{"compound": "SrHOBr", "space_group": "No. 186", "method": "WC", "CBM effective mass [m0]": 0.34}
{"compound": "Pb3Hg3S4Se2", "space_group": "P3m1", "method": "r²SCAN", "CBM effective mass [m0]": 0.17}
{"compound": "MgCu2SiSeTe3", "space_group": "No. 8", "method": "mBEEF", "remark": "doubtful", "CBM effective mass [m0]": 0.16}
{"compound": "ordered Cs0.5Rb0.5AgBr0.5Cl1.5", "space_group": "No. 8", "method": "PBEsol+U", "CBM effective mass [m0]": 0.39}
{"compound": "YIn2SbTe6", "space_group": "No. 6", "method": "r2SCAN+rVV10", "CBM effective mass [m0]": 0.49}
{"compound": "AuBiOSe", "space_group": "No. 129", "method": "SCAN", "remark": "doubtful: the gap is so narrow that the bands may be inverted", "CBM effective mass [m0]": 0.20}
{"compound": "BeZn5Se6", "space_group": "No. 156", "method": "GLLB-SC", "CBM effective mass [m0]": 0.14}
{"compound": "Cs2Li2SeTe", "space_group": "P4mm", "method": "mBJ", "remark": "doubtful", "CBM effective mass [m0]": 0.72}
{"compound": "Li2GaScO4", "space_group": "No. 10", "method": "DFT-LDA", "CBM effective mass [m0]": 0.51}
{"compound": "TiAuIn", "space_group": "F-43m", "method": "r²SCAN", "CBM effective mass [m0]": 0.68}
{"compound": "Cs2HgPo2", "space_group": "No. 12", "method": "PBEsol+D3", "CBM effective mass [m0]": 0.25}
{"compound": "YAl2GaN4", "space_group": "No. 6", "method": "DFT-LDA", "CBM effective mass [m0]": 0.27}
{"compound": "BiAsTa2O8", "space_group": "No. 2", "method": "GGA-PBEsol", "CBM effective mass [m0]": 1.38}
{"compound": "Si3GeSn2", "space_group": "No. 119", "method": "GGA-PBEsol", "remark": "doubtful: the gap is so narrow that the bands may be inverted", "CBM effective mass [m0]": 0.05}
{"compound": "Ga3BP3Sb", "space_group": "No. 38", "method": "r²SCAN", "remark": "doubtful", "CBM effective mass [m0]": 0.30}
{"compound": "Y4Te3S4", "space_group": "C2/m", "method": "OFR2", "CBM effective mass [m0]": 0.40}
{"compound": "CsKPt3Se4", "space_group": "No. 42", "method": "WC", "remark": "doubtful", "CBM effective mass [m0]": 0.73}
{"compound": "LiSrCuF6", "space_group": "No. 149", "method": "WC", "CBM effective mass [m0]": 4.28}
{"compound": "RhScAl2S6", "space_group": "R-3", "method": "WC", "CBM effective mass [m0]": 1.14}
{"compound": "AlVO4", "space_group": "Cmcm", "method": "AM05", "CBM effective mass [m0]": 3.32}
{"compound": "ordered Al2Sn0.5Si0.5S", "space_group": "No. 82", "method": "r2SCAN-L", "CBM effective mass [m0]": 0.38}
{"compound": "Sr2BiInS5", "space_group": "Cmc21", "method": "r²SCAN", "CBM effective mass [m0]": 0.31}
{"compound": "MgCuInS3", "space_group": "Cm", "method": "GGA-PBEsol", "CBM effective mass [m0]": 0.12}
{"compound": "Ag2HfCl6", "space_group": "R-3", "method": "AM05", "CBM effective mass [m0]": 1.22}
{"compound": "CsTlHfF6", "space_group": "P312", "method": "r²SCAN", "CBM effective mass [m0]": 1.27}
{"compound": "Tl3NbO4", "space_group": "No. 44", "method": "GGA-PBEsol", "CBM effective mass [m0]": 0.74}
{"compound": "Sr2CaF6", "space_group": "No. 71", "method": "TASK", "remark": "doubtful", "CBM effective mass [m0]": 0.65}
{"compound": "LiSr2AgO4", "space_group": "No. 123", "method": "HSEsol", "CBM effective mass [m0]": 0.96}
{"compound": "Ga3Al4Sb7", "space_group": "No. 119", "method": "DFT-LDA", "CBM effective mass [m0]": 0.04}
{"compound": "PbH2CdO2Cl2", "space_group": "No. 156", "method": "WC", "CBM effective mass [m0]": 0.31}
{"compound": "Na4GaBr5", "space_group": "No. 87", "method": "rev-vdW-DF2", "CBM effective mass [m0]": 0.46}
{"compound": "SrBi2HfO6", "space_group": "R3", "method": "r2SCAN+D3(BJ)", "CBM effective mass [m0]": 1.04}